Simulation summary

mTASK gives HfRb2Cl2Br4 (C2/m) (remark: doubtful) a direction-averaged hole mass mh (harmonic mean) of 1.519 m_e.

HSE06 gives GaAsSSe3 (P1) (remark: doubtful) a direction-averaged hole mass mh (harmonic mean) of 0.534 m_e.

GFN1-xTB (tight binding) predicts that Cu2BeCl4 (I-42m) (remark: doubtful) has a direction-averaged hole mass mh (harmonic mean) of 4.201 m_e.

PBEsol predicts that MgAg2GeS4 (I-4) has a direction-averaged hole mass mh (harmonic mean) of 0.579 m_e, a G_VRH of 17.32 GPa, an E_Hill of 47.68 GPa, an elastic stiffness constant C11 of 78.88 GPa, an elastic stiffness constant C12 of 57.72 GPa and an elastic stiffness constant C13 of 57.15 GPa.

rVV10 gives CsHI2 (C2/c) a direction-averaged hole mass mh (harmonic mean) of 0.856 m_e, a G_VRH of 2.41 GPa, an E_Hill of 6.65 GPa, a Poisson's ratio (Voigt–Reuss–Hill average) of 0.378 and a polycrystalline longitudinal sound velocity of 1.839 km s⁻¹.

r2SCAN predicts that Sn2Ge2STe3 (R3m) has a direction-averaged hole mass mh (harmonic mean) of 0.330 m_e.

LDA predicts that Bi2ScSbS6 (P1) (remark: doubtful) has a direction-averaged hole mass mh (harmonic mean) of 0.852 m_e.

r2SCAN gives PbGe2Te3 (Cm) a direction-averaged hole mass mh (harmonic mean) of 0.226 m_e, a G_VRH of 16.45 GPa, an E_Hill of 41.17 GPa, a Poisson's ratio (Voigt–Reuss–Hill average) of 0.251 and a polycrystalline longitudinal sound velocity of 2.758 km s⁻¹.

HLE17 gives YSrF5 (P-1) (remark: doubtful) a direction-averaged hole mass mh (harmonic mean) of 8.547 m_e.

r2SCAN+SOC gives ZnAuCuSiSe4 (I-4) a direction-averaged hole mass mh (harmonic mean) of 0.234 m_e.

mTASK predicts that ZnHgMgS3 (Imm2) has a direction-averaged hole mass mh (harmonic mean) of 0.605 m_e.

r2SCAN+D4+SOC predicts that MgBaN12 (F222) (remark: doubtful) has a direction-averaged hole mass mh (harmonic mean) of 1.993 m_e.